Calculated properties

Compound & Case & Theory & Remark & Angle between the chain axis and the surface normal [°] \\
\hline
bare (110)-oriented niobium surface & ordered monolayer of the thiol C10H5F17S (R-SH → RS* + ½ H2, R = 1H,1H,2H,2H-perfluorodecyl), 2.61 molecules per nm², 1 per cell & rev-vdW-DF2 & this kind of calculation missed its lab check; such tilts were far too large & 47 \\
bare (111)-oriented nickel surface & ordered monolayer of the phosphonic acid C10H6F17O3P (R-PO(OH)2 → RPO3H* + ½ H2, R = 1H,1H,2H,2H-perfluorodecyl), 3.21 molecules per nm², 1 per cell & rev-vdW-DF2 & this kind of calculation missed its lab check; such tilts were far too large & 42 \\
4H-SiC(0001), with one OH on each top Si atom & ordered monolayer of the aminosilane C10H16F9NSi (O-H* + R-SiMe2(NMe2) → O-SiMe2R* + HNMe2, R = 1H,1H,2H,2H-perfluorohexyl), 2.44 molecules per nm², 1 per cell & rev-vdW-DF2 & this kind of calculation missed its lab check; on the hexagonally stacked one of this polytype's two terraces; such tilts were far too large & 36 \\
bare (111)-oriented aluminum surface & ordered monolayer of the phosphonic acid C6H7O3P (R-PO(OH)2 → RPO3H* + ½ H2, R = phenyl), 3.63 molecules per nm², 1 per cell & rev-vdW-DF2 & this kind of calculation missed its lab check; such tilts were far too large & 36 \\
(001) face of bare monoclinic ZrO$_{2}$ & ordered monolayer of the sulfonic acid C10H5F17O3S (R-SO3H → RSO3* + H*, R = 1H,1H,2H,2H-perfluorodecyl, H* on a surface anion), 3.73 molecules per nm², 1 per cell & rev-vdW-DF2 & this kind of calculation missed its lab check; such tilts were far too large & 22 \\
unpassivated (110) face of rutile-structured TiO$_{2}$ & ordered monolayer of the carboxylic acid C13H23F3O2 (R-COOH → RCOO* + H*, R = 12,12,12-trifluorododecyl, H* on a surface anion), 2.61 molecules per nm², 1 per cell & rev-vdW-DF2 & this kind of calculation missed its lab check; sensitive to the slab's thickness; such tilts were far too large & 63 \\
bare (0001)-oriented titanium surface & ordered monolayer of the phosphonic acid C8H19O3P (R-PO(OH)2 → RPO3H* + ½ H2, R = octyl), 3.37 molecules per nm², 1 per cell & rev-vdW-DF2 & this kind of calculation missed its lab check; r2SCAN+rVV10's magnetism here may be an artefact; such tilts were far too large; a packing that reacted further is lower, so the layer may not last; without spin, though the layer may be magnetic & 50 \\
bare (0001) surface of θ-TaN ending in an Ta layer & ordered monolayer of the thiol C10H5F17S (R-SH → RS* + ½ H2, R = 1H,1H,2H,2H-perfluorodecyl), 2.69 molecules per nm², 1 per cell & rev-vdW-DF2 & this kind of calculation missed its lab check; such tilts were far too large & 50 \\
bare (0001)-oriented cobalt surface & ordered monolayer of the phosphonic acid C10H6F17O3P (R-PO(OH)2 → RPO3* + H2, R = 1H,1H,2H,2H-perfluorodecyl), 3.17 molecules per nm², 1 per cell & rev-vdW-DF2 & this kind of calculation missed its lab check; such tilts were far too large & 42 \\
clean MgO(100) surface & ordered monolayer of the thiol C12H26S (R-SH → RS* + H*, R = dodecyl, H* on a surface anion), 3.79 molecules per nm², 1 per cell & rev-vdW-DF2 & this kind of calculation missed its lab check; such tilts were far too large; protons moved, so the layer isn't quite the equation's product & 48 \\
bare tetragonal SrTiO3(001), TiO2-ended & ordered monolayer of the amine C6H7N (R-NH2 → RNH2*, R = phenyl), 3.3 molecules per nm², 1 per cell & rev-vdW-DF2 & this kind of calculation missed its lab check; such tilts were far too large & 68 \\
clean RuAl(110) surface & ordered monolayer of the thiol C11H22S (R-SH → RS* + ½ H2, R = undec-10-enyl), 3.99 molecules per nm², 1 per cell & rev-vdW-DF2 & this kind of calculation missed its lab check; r2SCAN+rVV10's magnetism here may be an artefact; such tilts were far too large & 44 \\